Simulation summary

A (110) film of Ta5Mo4Co (about 9 Å thick) was studied in DFT-PBEsol, where its electronic density of states near the Fermi level (within about 0.2 eV) equals 0.842 states/eV per atom.